Relaxed structures from a DFT study of interstitial Cu at the Ga core of the Lomer edge dislocation in GaAs (F-43m)

They can include metastable forms and reference structures, such as a clean host or a free molecule. Learned potentials proposed many of the starting structures, and made any amorphous part.

The defect in the dipole's cell (As280CuGa280, charge +3), relaxed in r2SCAN:
561
Lattice="19.9079 -20.1493 -2.0116 19.9108 20.1493 1.9971 0 0 16.0337" pbc="T T T"
Ga 19.941 -18.004 -0.008
As 22.044 -16.561 -0.013
As 18.071 -16.509 -0.009
Ga 24.438 -12.27 -0.009
Ga 20.443 -12.245 -0.009
Ga 16.55 -12.142 -0.006
Ga 12.637 -11.983 -0.006
As 26.521 -10.883 -0.011
As 18.534 -10.751 -0.007
As 22.457 -10.809 -0.01
As 10.62 -10.678 -0.005
As 14.642 -10.678 -0.006
Ga 8.612 -6.719 -0.006
Ga 12.627 -6.707 -0.005
Ga 16.519 -6.57 -0.006
Ga 20.387 -6.483 -0.008
Ga 24.391 -6.471 -0.009
Ga 28.473 -6.376 -0.008
Ga 32.576 -6.377 -0.008
As 10.614 -5.421 -0.004
As 6.718 -5.248 -0.007
As 14.51 -5.226 -0.005
As 18.371 -5.043 -0.006
As 22.332 -5.031 -0.008
As 26.364 -4.976 -0.009
As 34.684 -4.978 -0.011
As 30.525 -4.855 -0.009
Ga 8.738 -1.51 -0.012
Ga 12.485 -1.46 -0.007
Ga 5.216 -1.02 -0.027
Ga 1.466 -0.77 -0.003
Ga 15.798 -0.847 0.003
Ga 19.739 -0.754 -0.004
Ga 23.751 -0.703 -0.007
Ga 37.291 -0.709 -0.014
Ga 27.831 -0.623 -0.009
Ga 33.218 -0.624 -0.012
As 7.707 0.626 0.064
As 19.544 -19.402 1.995
Ga 18.291 -15.094 1.995
Ga 22.258 -15.133 1.994
As 20.328 -13.669 1.993
As 24.345 -13.727 1.993
As 16.478 -13.516 1.998
Ga 18.54 -9.36 1.997
Ga 22.464 -9.365 1.994
Ga 26.51 -9.39 1.995
Ga 30.526 -9.391 2.001
Ga 10.621 -9.343 1.999
Ga 14.639 -9.34 2.001
As 8.606 -8.032 2.006
As 12.631 -8.025 2.005
As 16.583 -7.932 1.999
As 20.479 -7.901 1.997
As 24.473 -7.931 1.994
As 28.515 -7.872 1.997
Ga 10.621 -4.095 1.973
Ga 6.803 -3.917 2.008
Ga 14.444 -3.892 2.013
Ga 18.198 -3.643 2.003
Ga 22.154 -3.604 1.998
Ga 26.233 -3.522 1.996
Ga 34.813 -3.526 1.994
Ga 30.523 -3.363 1.995
As 5.078 -2.267 2.047
As 16.142 -2.221 2.017
As 20.071 -2.153 2.002
As 24.074 -2.12 1.997
As 36.975 -2.123 1.992
As 28.231 -2.024 1.995
As 32.819 -2.025 1.993
Ga 4.053 2.108 2.021
Ga 17.205 2.104 2.011
Ga 21.21 2.143 1.999
Ga 25.141 2.203 1.996
Ga 35.919 2.204 1.989
Ga 28.798 2.682 1.993
Ga 32.262 2.682 1.992
As 10.666 3.165 2.017
As 6.248 3.49 2.011
As 15.016 3.487 2.01
As 19.116 3.589 2.001
As 23.081 3.638 1.997
As 26.776 3.934 1.993
As 34.284 3.935 1.991
As 30.53 4.279 1.992
Ga 8.615 7.731 2.002
Ga 12.666 7.773 2.033
Ga 16.723 7.877 2.01
Ga 20.709 7.899 1.999
Ga 24.6 8.002 1.994
Ga 28.515 8.165 1.993
As 10.626 9.255 2.007
As 14.655 9.292 2.016
As 18.698 9.339 2.003
As 22.616 9.394 1.995
As 26.507 9.467 1.993
Ga 20.743 13.648 1.996
Ga 24.619 13.561 1.992
Ga 16.749 13.675 2.002
As 18.808 15.112 1.997
As 22.76 15.083 1.992
As 8.799 -2.563 2.101
As 12.433 -2.558 2.088
Ga 13.079 1.943 2.06
Ga 8.246 2.028 2.093
Ga 19.943 -18.001 3.999
As 22.039 -16.559 3.995
As 18.07 -16.509 3.998
Ga 24.434 -12.271 3.998
Ga 20.442 -12.245 3.998
Ga 16.55 -12.142 4.002
Ga 12.636 -11.982 4.003
As 26.514 -10.879 4
As 18.533 -10.75 4.001
As 22.454 -10.808 3.998
As 10.62 -10.676 4.005
As 14.642 -10.679 4.005
Ga 8.638 -6.689 4.005
Ga 12.606 -6.682 4.005
Ga 16.518 -6.57 4.005
Ga 20.386 -6.481 4.002
Ga 24.392 -6.472 4
Ga 28.473 -6.376 4.001
Ga 32.576 -6.377 4.002
As 10.618 -5.363 4.013
As 6.725 -5.244 4.02
As 14.513 -5.232 4.02
As 18.371 -5.043 4.008
As 22.332 -5.031 4.002
As 26.364 -4.976 4
As 34.686 -4.977 3.999
As 30.525 -4.854 4
Ga 5.533 -0.801 4.012
Ga 15.72 -0.822 4.02
Ga 1.516 -0.749 4.006
Ga 19.719 -0.747 4.005
Ga 23.745 -0.702 4.001
Ga 37.308 -0.703 3.994
Ga 27.829 -0.622 3.999
Ga 33.224 -0.622 3.996
As 13.518 0.542 4.029
As 7.751 0.556 4.01
As 3.662 0.702 4.008
As 17.58 0.701 4.009
As 21.603 0.746 4.003
As 25.634 0.817 4.001
As 35.424 0.819 3.993
As 29.287 1.345 3.997
As 31.772 1.347 3.996
Ga 10.635 4.684 4.047
Ga 6.408 4.943 4.02
Ga 14.843 4.93 4.019
Ga 18.896 5.012 4.006
Ga 22.859 5.051 4.001
Ga 26.685 5.303 3.998
Ga 34.376 5.305 3.995
Ga 30.531 5.576 3.996
As 8.589 6.23 4.012
As 12.67 6.238 4.019
As 16.807 6.418 4.009
As 20.823 6.477 4.002
As 24.671 6.63 3.998
As 28.521 6.836 3.997
As 32.54 6.837 3.996
Ga 14.646 10.772 4.019
Ga 18.681 10.777 4.007
Ga 22.605 10.78 4
Ga 26.511 10.801 4
As 16.68 12.224 4.011
As 20.665 12.239 4.003
As 24.563 12.206 3.999
As 12.631 12.278 4.01
Ga 18.981 16.538 4.002
Ga 22.919 16.472 4.007
As 21.068 17.989 4.004
Ga 9.418 -1.173 4.066
Ga 11.848 -1.182 4.063
As 19.541 -19.404 6
Ga 18.288 -15.094 6.003
Ga 22.252 -15.131 5.998
As 20.324 -13.667 6.001
As 24.341 -13.727 5.999
As 16.476 -13.516 6.006
Ga 18.536 -9.357 6.005
Ga 22.461 -9.362 6.001
Ga 26.508 -9.39 6.005
Ga 30.525 -9.395 6.008
Ga 10.622 -9.337 6.008
Ga 14.632 -9.332 6.007
As 8.613 -8.021 6.01
As 12.627 -8.014 6.011
As 16.58 -7.929 6.012
As 20.476 -7.899 6.005
As 24.471 -7.93 6.005
As 28.515 -7.874 6.006
Ga 10.62 -4.021 6.015
Ga 6.839 -3.858 6.008
Ga 14.407 -3.855 6.016
Ga 18.185 -3.63 6.01
Ga 22.15 -3.601 6.005
Ga 26.231 -3.521 6.004
Ga 34.818 -3.522 6.001
Ga 30.523 -3.361 6.003
As 8.792 -2.508 6.015
As 12.448 -2.512 6.022
As 5.112 -2.216 5.994
As 16.132 -2.214 6.016
As 20.066 -2.15 6.008
As 24.071 -2.118 6.005
As 36.982 -2.12 5.998
As 28.23 -2.023 6.003
As 32.822 -2.024 6.001
Ga 8.197 1.949 6.017
Ga 13.065 1.936 6.03
Ga 4.05 2.114 6.012
Ga 17.196 2.105 6.013
Ga 21.205 2.145 6.007
Ga 25.138 2.203 6.004
Ga 35.92 2.205 5.997
Ga 28.797 2.682 6.001
Ga 32.262 2.682 6
As 10.627 3.123 6.023
As 6.241 3.48 6.008
As 15.006 3.479 6.016
As 19.11 3.588 6.009
As 23.078 3.637 6.005
As 26.775 3.933 6.001
As 34.283 3.934 5.999
As 30.529 4.279 6
Ga 8.606 7.739 6.018
Ga 12.638 7.736 6.026
Ga 16.711 7.869 6.013
Ga 20.705 7.897 6.006
Ga 24.598 8.001 6.003
Ga 28.516 8.166 6.001
As 10.621 9.251 6.016
As 14.635 9.271 6.016
As 18.69 9.332 6.008
As 22.613 9.392 6.003
As 26.506 9.465 6.004
Ga 24.63 13.568 6.003
Ga 16.754 13.68 6.013
Ga 20.751 13.655 6.008
As 18.814 15.116 6.009
As 22.769 15.087 6.014
Ga 19.93 -18.005 8.004
As 22.024 -16.559 8
As 18.062 -16.509 8.006
Ga 24.428 -12.264 7.997
Ga 20.438 -12.243 8.004
Ga 16.546 -12.139 8.009
Ga 12.636 -11.981 8.01
As 26.516 -10.884 8.01
As 22.45 -10.805 8.004
As 10.62 -10.677 8.01
As 14.638 -10.675 8.01
As 18.53 -10.749 8.008
Ga 8.637 -6.677 8.01
Ga 12.605 -6.671 8.013
Ga 16.505 -6.557 8.014
Ga 20.382 -6.479 8.009
Ga 24.389 -6.47 8.008
Ga 28.472 -6.376 8.008
Ga 32.577 -6.377 8.007
As 10.618 -5.359 8.014
As 6.73 -5.226 8.005
As 14.505 -5.214 8.019
As 18.367 -5.04 8.012
As 22.329 -5.03 8.009
As 26.363 -4.975 8.008
As 34.686 -4.978 8.004
As 30.525 -4.854 8.007
Ga 9.406 -1.217 8.012
Ga 11.841 -1.217 8.018
Ga 5.534 -0.814 7.99
Ga 15.703 -0.815 8.015
Ga 1.517 -0.747 8.01
Ga 19.713 -0.745 8.011
Ga 23.743 -0.701 8.009
Ga 37.307 -0.702 8.001
Ga 27.828 -0.621 8.007
Ga 33.223 -0.622 8.004
As 7.744 0.534 7.991
As 13.498 0.535 8.017
As 3.661 0.696 8.004
As 17.573 0.699 8.013
As 21.6 0.746 8.01
As 25.633 0.817 8.009
As 35.421 0.819 8.001
As 29.285 1.345 8.005
As 31.77 1.346 8.004
Ga 10.618 4.656 8.026
Ga 6.4 4.936 8.004
Ga 14.838 4.924 8.018
Ga 18.892 5.011 8.012
Ga 22.858 5.05 8.009
Ga 26.684 5.303 8.005
Ga 34.374 5.305 8.003
Ga 30.53 5.576 8.005
As 8.583 6.221 8.017
As 12.657 6.22 8.025
As 16.802 6.415 8.015
As 20.821 6.476 8.01
As 24.67 6.629 8.007
As 28.521 6.835 8.005
As 32.538 6.837 8.004
Ga 14.64 10.762 8.017
Ga 18.679 10.775 8.01
Ga 22.609 10.782 8.006
Ga 26.518 10.81 8.005
As 16.676 12.218 8.013
As 20.664 12.235 8.006
As 24.566 12.209 8.007
As 12.629 12.275 8.017
Ga 18.994 16.547 8.009
Ga 22.961 16.519 8
As 21.081 17.997 8.005
As 19.515 -19.408 10.006
Ga 18.282 -15.094 10.009
Ga 22.24 -15.132 10
As 20.317 -13.664 10.008
As 24.328 -13.716 10.001
As 16.473 -13.515 10.012
Ga 18.538 -9.359 10.013
Ga 22.463 -9.365 10.011
Ga 26.508 -9.389 10.011
Ga 30.527 -9.394 10.012
Ga 10.621 -9.339 10.012
Ga 14.632 -9.333 10.015
As 8.611 -8.024 10.008
As 12.626 -8.016 10.013
As 16.582 -7.932 10.013
As 20.478 -7.901 10.013
As 24.471 -7.93 10.012
As 28.515 -7.874 10.012
Ga 10.619 -4.02 10.013
Ga 6.835 -3.863 10.004
Ga 14.398 -3.845 10.019
Ga 18.184 -3.629 10.013
Ga 22.149 -3.6 10.013
Ga 26.231 -3.521 10.011
Ga 34.813 -3.524 10.008
Ga 30.522 -3.362 10.01
As 8.787 -2.509 10.009
As 12.438 -2.496 10.026
As 5.071 -2.261 9.954
As 16.131 -2.213 10.013
As 20.066 -2.15 10.014
As 24.071 -2.119 10.012
As 36.972 -2.122 10.003
As 28.229 -2.024 10.011
As 32.818 -2.025 10.008
Ga 13.079 1.925 10.012
Ga 8.159 1.956 9.962
Ga 4.021 2.102 10.001
Ga 17.202 2.103 10.015
Ga 21.207 2.144 10.014
Ga 25.139 2.203 10.013
Ga 35.913 2.204 10.005
Ga 28.795 2.682 10.009
Ga 32.259 2.682 10.009
As 10.617 3.1 10.024
As 6.212 3.479 10.001
As 15.012 3.477 10.02
As 19.114 3.588 10.016
As 23.079 3.637 10.013
As 26.774 3.934 10.01
As 34.28 3.935 10.007
As 30.528 4.279 10.009
Ga 8.606 7.724 10.023
Ga 12.644 7.737 10.021
Ga 16.716 7.873 10.014
Ga 20.707 7.898 10.011
Ga 24.601 8.004 10.009
Ga 28.515 8.166 10.008
As 10.62 9.245 10.024
As 14.638 9.272 10.019
As 18.693 9.334 10.012
As 22.615 9.392 10.008
As 26.509 9.468 10.007
Ga 24.64 13.582 10.005
Ga 16.753 13.677 10.015
Ga 20.754 13.658 10.004
As 18.813 15.115 10.01
As 22.77 15.091 9.991
Ga 5.417 -0.887 11.938
As 7.599 0.433 11.873
Ga 19.892 -18.01 12.01
As 18.04 -16.505 12.015
As 21.96 -16.546 12.011
Ga 24.439 -12.271 12.013
Ga 20.443 -12.245 12.015
Ga 16.55 -12.143 12.017
Ga 12.636 -11.982 12.019
As 26.519 -10.882 12.016
As 18.534 -10.751 12.018
As 22.456 -10.811 12.015
As 10.62 -10.676 12.017
As 14.642 -10.679 12.016
Ga 8.634 -6.695 12.013
Ga 12.604 -6.683 12.018
Ga 16.517 -6.57 12.018
Ga 20.385 -6.481 12.016
Ga 24.39 -6.47 12.016
Ga 28.473 -6.376 12.016
Ga 32.575 -6.377 12.015
As 10.614 -5.367 12.011
As 6.718 -5.254 11.989
As 14.51 -5.232 12.006
As 18.369 -5.042 12.015
As 22.331 -5.031 12.016
As 26.364 -4.976 12.016
As 34.684 -4.978 12.012
As 30.524 -4.855 12.015
Ga 9.396 -1.179 11.976
Ga 11.836 -1.15 11.985
Ga 1.477 -0.763 12.011
Ga 15.725 -0.819 12.009
Ga 19.723 -0.747 12.017
Ga 23.747 -0.702 12.016
Ga 37.291 -0.707 12.007
Ga 27.829 -0.622 12.015
Ga 33.217 -0.624 12.012
As 13.539 0.548 12.022
As 3.606 0.683 11.998
As 17.59 0.698 12.018
As 21.609 0.744 12.017
As 25.636 0.816 12.016
As 35.41 0.817 12.008
As 29.284 1.346 12.014
As 31.767 1.346 12.012
Ga 10.654 4.668 11.987
Ga 6.38 4.95 11.974
Ga 14.865 4.93 12.015
Ga 18.905 5.012 12.018
Ga 22.863 5.051 12.016
Ga 26.686 5.304 12.014
Ga 34.371 5.306 12.011
Ga 30.53 5.576 12.013
As 8.586 6.205 12.035
As 12.679 6.232 12.027
As 16.818 6.425 12.018
As 20.828 6.48 12.017
As 24.673 6.631 12.013
As 28.521 6.837 12.013
As 32.537 6.838 12.011
Ga 14.643 10.764 12.021
Ga 18.68 10.775 12.015
Ga 22.607 10.781 12.011
Ga 26.516 10.809 12.011
As 16.677 12.22 12.018
As 20.663 12.237 12.007
As 24.563 12.207 12.003
As 12.63 12.276 12.023
Ga 18.982 16.541 12.013
Ga 22.93 16.49 11.99
As 21.064 17.988 12.004
As 8.779 -2.578 13.92
As 12.42 -2.56 13.936
As 5.054 -2.292 13.95
Ga 7.548 1.74 13.861
As 19.516 -19.403 14.021
Ga 18.288 -15.094 14.02
Ga 22.254 -15.133 14.021
As 20.326 -13.667 14.02
As 24.35 -13.727 14.019
As 16.477 -13.515 14.023
Ga 18.54 -9.361 14.022
Ga 22.465 -9.365 14.019
Ga 26.509 -9.389 14.021
Ga 30.529 -9.392 14.023
Ga 10.621 -9.344 14.024
Ga 14.639 -9.341 14.021
As 8.605 -8.033 14.016
As 12.63 -8.026 14.018
As 16.583 -7.933 14.023
As 20.479 -7.901 14.021
As 24.472 -7.93 14.02
As 28.516 -7.873 14.021
Ga 6.786 -3.933 14.001
Ga 14.438 -3.889 14.011
Ga 18.193 -3.64 14.02
Ga 22.152 -3.603 14.021
Ga 26.232 -3.522 14.02
Ga 34.81 -3.526 14.017
Ga 30.521 -3.363 14.019
As 16.136 -2.218 14.014
As 20.069 -2.152 14.022
As 24.073 -2.119 14.021
As 36.968 -2.124 14.014
As 28.23 -2.024 14.02
As 32.816 -2.025 14.017
Ga 13.223 1.988 13.992
Ga 3.914 2.091 13.994
Ga 17.258 2.107 14.018
Ga 21.23 2.143 14.021
Ga 25.148 2.202 14.021
Ga 35.9 2.202 14.013
Ga 28.797 2.681 14.018
Ga 32.255 2.681 14.017
As 15.124 3.511 14.032
As 6.03 3.555 14.011
As 19.154 3.595 14.025
As 23.094 3.639 14.021
As 26.779 3.935 14.018
As 34.272 3.937 14.016
As 30.526 4.281 14.017
Ga 8.611 7.734 14.029
Ga 12.651 7.751 14.028
Ga 16.72 7.872 14.025
Ga 20.708 7.898 14.021
Ga 24.599 8.002 14.017
Ga 28.515 8.166 14.017
As 10.624 9.251 14.029
As 14.645 9.279 14.026
As 18.695 9.336 14.022
As 22.615 9.394 14.017
As 26.507 9.466 14.013
Ga 20.742 13.648 14.012
Ga 24.622 13.562 14.009
Ga 16.749 13.676 14.023
As 18.807 15.112 14.017
As 22.757 15.078 13.993
Ga 10.612 -4.1 14.051
As 10.992 3.248 14.073
Cu 9.591 1.734 15.083
As 13.584 0.619 16.039
As 3.603 0.722 16.033
As 17.615 0.711 16.033
As 21.616 0.746 16.028
As 25.639 0.816 16.026
As 35.412 0.818 16.02
As 29.286 1.346 16.023
As 31.769 1.347 16.022
Ga 14.878 4.939 16.044
Ga 18.911 5.013 16.031
Ga 22.866 5.051 16.026
Ga 26.688 5.304 16.023
Ga 34.375 5.305 16.02
Ga 30.531 5.576 16.022
As 8.619 6.212 16.025
As 16.83 6.429 16.038
As 20.833 6.481 16.028
As 24.675 6.632 16.023
As 28.523 6.837 16.022
As 32.54 6.838 16.02
Ga 14.642 10.765 16.034
Ga 18.68 10.775 16.028
Ga 22.604 10.779 16.022
Ga 26.51 10.801 16.019
As 16.677 12.22 16.029
As 20.663 12.238 16.022
As 24.561 12.206 16.018
As 12.631 12.277 16.032
Ga 18.973 16.535 16.024
Ga 22.899 16.457 16.004
As 21.057 17.985 16.017
Ga 10.746 4.744 16.069
Ga 6.418 4.942 16.057
As 12.731 6.293 16.066
